| compound | method | separation work [J m-2] | minimum interfacial distance [Å] | interfacial dipole shift [eV] |
|---|---|---|---|---|
| Ga2Se3(010) deposited on CeO2(110) | r2SCAN+rVV10 | 1.27 | 1.87 | 2.12 |
| ZnF2(110) deposited on GaSb(110) | r2SCAN+rVV10 | 0.35 | 2.10 | 0.72 |